DFT results

When SrTe3O8 [P42/m] is calculated with DFT-r2SCAN, the shear modulus is 30 GPa and the Young's modulus is 81 GPa.
When Li4CdO3 [#166] is calculated with DFT-r2SCAN, the net moment is 0.00 μB per atom.
We ran DFT-HSE06 on Ho3CuGeS7 [P63] (remark: 4f levels left out) and found that its calculated band gap is 2.77 eV.
When Bi3ScO6 [R-3] is calculated with DFT-HSE06, the calculated band gap is 2.99 eV.
When Bi3Ru3O11 [Pn-3] is calculated with DFT-r2SCAN (remark: the magnetic order is undecided), the largest atomic moment is 0.71 μB, the magnetisation is 0.04 T, the size of the spin polarisation at Fermi level is 41 % and the lead of parallel spins over the best other order is -29 meV per magnetic atom.
We ran DFT-r2SCAN on the (10-11) surface plane of Ba3P2S8 [#164] and found that its surface energy is 0.27 J/m².
When the (110) surface of half-Heusler TiCoSb [F-43m] (no spin) is calculated with DFT-r2SCAN, the surface energy is 1.92 J/m².
When Rb2Te2 [P-62m] is calculated with diffusion Monte Carlo on cohesion (with LDA's fixed nodes, against r2SCAN+rVV10), the correction by diffusion Monte Carlo to the cohesive energy is -0.01 eV per atom.
We ran an independent-particle absorption spectrum (r2SCAN, shifted to HSE06's gap) on InAsSe [Pnma] (gap: HSE06, wavelength: 589, thickness: 500) and found that its calculated height of the onset of absorption above the band gap is 0.07 eV, its refractive index at 589 nm is 3.30 and its birefringence at 589 nm is 0.579.
When NiH6C4O6 [#14] is calculated with r2SCAN+rVV10, the largest atomic moment is 1.66 μB, the magnetisation is 0.00 T and the lead of parallel spins over the best other order is -17 meV per magnetic atom.
We ran DFT-r2SCAN on the (40-3) surface of V5Te4 [C2/m] and found that its surface energy is 0.34 J/m².
We ran DFT-r2SCAN on the (112) surface plane of Ag2BeSiS4 [#82] and found that its surface energy is 0.56 J/m².
When Mn7GaN2 [#123] is calculated with DFT-r2SCAN (remark: the magnetic order is undecided), the largest atomic moment is 4.20 μB, the magnetisation is 0.92 T, the size of the spin polarisation at Fermi level is 44 % and the lead of parallel spins over the best other order is -96 meV per magnetic atom. In the lab, Mn3.5Ga0.5N (alloy, perovskite, Pm-3m) shows a saturation moment per atom of 0.143 μB (0 K).
We ran RPBE on Mg4PtCu [#97] (compare: mixture) and found that its volume in RPBE is 19.19 Å³ per atom and its formation energy in RPBE is -0.411 eV per atom.
We ran r2SCAN+rVV10 on Sr3B2S6 [#15] and found that its calculated band gap is 2.59 eV.
We ran DFT-HSE06 on CdCr2Te4 [#227] and found that its calculated least direct gap is 0.82 eV.